DFT results

gas-phase reaction InH2(OMe) → InH + MeOH | PBE0-D3(BJ) (remark: not checked against measurements) | reaction enthalpy at 298 K 37.2 kJ/mol | reaction entropy at 298 K and 1 bar 129 J/(mol K)
*MoO2Cl2 + *SiH3 → *MoO2Cl + *SiH3Cl on Si-terminated Mo5Si3(110) | RPBE//rev-vdW-DF2 | activation barrier from the separately adsorbed reactants 1.17 eV